DD-PBE0 on HSE06 geometries predicts that calcium replacing aluminum (Ca_Al) in alpha-aluminum(III) oxide (charge +1, spin 1, about C1 symmetry, nucleus: Al with 6 O at 1.80 to 2.16 Å, 2.16 Å from the atom with the most spin) (remark: the isotropic part lacks core polarization) has an isotropic ²⁷Al hyperfine coupling a of -13.3 MHz and an axial ²⁷Al hyperfine coupling b (A∥ = a + 2b) of 0.35 MHz.
r2SCAN on HSE06 geometries predicts that beryllium replacing aluminum neighboring boron replacing aluminum (Be_Al–B_Al) in wurtzite aluminium nitride (No. 186) (charge 0, spin 1/2, about C1 symmetry, nucleus: Al with 4 N at 1.88 to 1.93 Å, 4.3 Å from the atom with the most spin) (remark: the isotropic part lacks core polarization) has an isotropic ²⁷Al hyperfine coupling a of 13.7 MHz and an axial ²⁷Al hyperfine coupling b (A∥ = a + 2b) of 2.94 MHz.